DFT results

Task: estimate the N12 result for tetragonal Hf2SnSb3 [P-4m2].
Answer: incompressibility 102 GPa

Q: What does r2SCAN give for RaSrBr4 [R-3m] (+3% biaxial strain in the (0001) plane)?
A: The mean atomic volume is 38.4 Å³ per atom.

Q: What does HSE06 give for orthorhombic ordered Ba2In1.5Ga1.5Si [Imm2] (remark: doubtful: the cell and its end members may not have kept one structure)?
A: The excess enthalpy over a mechanical mixture of P-6m2 Ba2Ga3Si and P-6m2 Ba2In3Si is 0.337 meV/atom.

Task: estimate the mBEEF result for monoclinic ordered InSn0.5Ge0.5S2 [P2/m].
Answer: calculated bandgap energy 0.00 eV

Q: What does HSE06 give for orthorhombic BaCuSnSb [Cmcm]?
A: The N(E) within ~0.2 eV of E_F is 0.317 states/eV per atom.

Task: estimate the PBEsol result for cubic Sr6Pb2SO [Fm-3m].
Answer: ΔE_f -1.32 eV per atom

Q: What does r²SCAN+SOC give for LaScPt2Zn [I-4m2]?
A: The ΔE_f is -1.06 eV per atom.

Q: What does PBEsol give for trigonal Mg2CdZn3S6 [P3m1]?
A: The mean atomic volume is 17.0 Å³ per atom.

Q: What does PET-MAD-S 1.6 (machine-learned potential) give for trigonal ordered Ga0.5In0.5As0.5Sb0.5 [P3m1] (remark: without LO-TO splitting)?
A: The highest-frequency Γ mode without LO–TO splitting is 261 cm^-1.

Q: What does r2SCAN give for hexagonal Ba2CuZnSn2 [P-6m2]?
A: The ΔE_f is -0.54 eV per atom.

Task: estimate the r²SCAN+D3(BJ)-ATM result for monoclinic ordered AgAl0.5Ga0.5SeTe [C2].
Answer: effective mass of electrons 0.13 m0

Task: estimate the r2SCAN result for MgGeAs2O8 [C2/m] (remark: doubtful).
Answer: hole effective mass m_h* harmonically averaged over directions 2.003 m0